Calculated properties

- anti-Ruddlesden-Popper Ca4Sb2O: r2SCAN+rVV10 shifted to the HSE06 gap n(E ⊥ c) at 589 nm 3.30, index of refraction along c at a wavelength of 589 nm 3.12
- BaCa2CdCl8 (P2/m): r2SCAN+rVV10 shifted to the HSE06 gap n (λ = 589 nm, E at 29° to c) 1.72, n (λ = 589 nm, E at 30° to a) 1.73, refractive index at 589 nm for light polarized along b 1.75
- CoTi(PO4)2 (P1, #1): r2SCAN+U shifted to the HSE06 gap n (λ = 589 nm, E at 51° to c) 1.90, n (λ = 589 nm, E at 56° to a) 1.91, real part of the refractive index at 589 nm with the electric field 33° off the b axis 1.94
- PtSnO4 (P2/m): r2SCAN shifted to the HSE06 gap n (λ = 589 nm, E at 36° to c) 2.28, n (λ = 589 nm, E at 36° to a) 2.37, refractive index at 589 nm for light polarized along b 2.59
- SrZnTi2O6 (C2/c, #15): r2SCAN shifted to the HSE06 gap n (λ = 589 nm, E at 25° to c) 1.90, refractive index at 589 nm for light polarized along b 1.96, n (λ = 589 nm, E at 50° to a) 1.97
- C16H24CoN2O14S2 (P-1): r2SCAN+rVV10 shifted to the HSE06 gap n (λ = 589 nm, E at 18° to a) 1.53, real part of the refractive index at 589 nm with the electric field 56° off the b axis 1.81, real part of the refractive index at 589 nm with the electric field 37° off the b axis 2.29
- GdDyS2Cl2 (Pmm2, #25): r2SCAN+rVV10 shifted to the HSE06 gap refractive index n_a at 589 nm 2.18, refractive index at 589 nm for light polarized along b 2.30, index of refraction along c at a wavelength of 589 nm 2.08
- NiMn2O4 (Fdd2, #43): r2SCAN+U shifted to the HSE06 gap refractive index n_a at 589 nm 2.36, refractive index at 589 nm for light polarized along b 2.08, index of refraction along c at a wavelength of 589 nm 2.35
- HgICl2 (P-1, #2): r2SCAN+rVV10 shifted to the HSE06 gap refractive index n_a at 589 nm 0.08, real part of the refractive index at 589 nm with the electric field 47° off the b axis 1.75, n (λ = 589 nm, E at 31° to c) 2.14
- CuRe2(NH3)4O8 (P-1, #2): r2SCAN+rVV10 shifted to the HSE06 gap real part of the refractive index at 589 nm with the electric field 27° off the b axis 1.80, n (λ = 589 nm, E at 19° to a) 1.82, n (λ = 589 nm, E at 27° to c) 1.83
- CaNiSi4O10 (P2, #3): r2SCAN+U shifted to the HSE06 gap refractive index at 589 nm for light polarized along b 1.63, n (λ = 589 nm, E at 34° to c) 1.64, n (λ = 589 nm, E at 34° to a) 1.65
- Pr3UO6Cl3 (P63/m, #176): r2SCAN shifted to the HSE06 gap n(E ⊥ c) at 589 nm 2.14, index of refraction along c at a wavelength of 589 nm 2.19
- Li4YTaO6 (C2): r2SCAN shifted to the HSE06 gap n(589 nm, E ⊥ ab) 1.86, refractive index n_a at 589 nm 1.92, refractive index at 589 nm for light polarized along b 1.93
- Y2Cu2O5 (Pnma, #62): r2SCAN shifted to the HSE06 gap refractive index n_a at 589 nm 2.49, refractive index at 589 nm for light polarized along b 2.17, index of refraction along c at a wavelength of 589 nm 2.50
- La2Mo2O7 (I41/a, #88): r2SCAN+U shifted to the HSE06 gap n(E ⊥ c) at 589 nm 2.28, index of refraction along c at a wavelength of 589 nm 2.39
- FeAm2SbO7 (Imma, #74): r2SCAN+U shifted to the HSE06 gap refractive index n_a at 589 nm 2.49, refractive index at 589 nm for light polarized along b 2.37, index of refraction along c at a wavelength of 589 nm 2.41
- Zn(NH3)CO3 (Pna21): r2SCAN+rVV10 shifted to the HSE06 gap refractive index n_a at 589 nm 1.61, refractive index at 589 nm for light polarized along b 1.58, index of refraction along c at a wavelength of 589 nm 1.52
- Cd2PdCl8 (C2/m): r2SCAN+rVV10 shifted to the HSE06 gap n (λ = 589 nm, E at 26° to a) 2.34, refractive index at 589 nm for light polarized along b 2.82, n (λ = 589 nm, E at 29° to c) 3.38
- K2HgSnTe4 (I-42m): r2SCAN+rVV10 shifted to the HSE06 gap n(E ⊥ c) at 589 nm 3.19, index of refraction along c at a wavelength of 589 nm 4.32
- C30H36Br2N2O4 (P-1, #2): r2SCAN+rVV10 shifted to the HSE06 gap n (λ = 589 nm, E at 45° to a) 1.58, real part of the refractive index at 589 nm with the electric field 40° off the b axis 2.02, n (λ = 589 nm, E at 47° to a) 2.14
- PaNBr (R-3m, #166): r2SCAN+rVV10 shifted to the HSE06 gap n(E ⊥ c) at 589 nm 1.38, index of refraction along c at a wavelength of 589 nm 0.85
- Tl2GeCl4F2 (C2/m): r2SCAN+rVV10 shifted to the HSE06 gap n (λ = 589 nm, E at 48° to c) 1.92, refractive index at 589 nm for light polarized along b 2.00, n (λ = 589 nm, E at 37° to a) 2.05
- PdPtF6 (R-3, #148): r2SCAN shifted to the HSE06 gap n(E ⊥ c) at 589 nm 1.95, index of refraction along c at a wavelength of 589 nm 2.01
- Tb3SbO7 (Cmcm, #63): r2SCAN shifted to the HSE06 gap refractive index n_a at 589 nm 1.97, refractive index at 589 nm for light polarized along b 1.97, index of refraction along c at a wavelength of 589 nm 1.96